First-principles data

We ran HSE06 on r2SCAN geometries on an In atom (bonded to 4 O and 1 H; to 5 O without the defect; 1.88 Å from the defect) at interstitial H (charge -1; as H on metal; nearest metals Ga at 1.8 Å, In at 1.9 Å, Ga at 2.7 Å, Zn at 3.0 Å and In at 3.1 Å) in non-crystalline InGaZnO4 (remark: such values missed their lab check, which had only other elements; a learned potential made the glass; usually not the lowest form at this charge) and found that its quadrupole coupling C_Q of ¹¹⁵In is -216 MHz.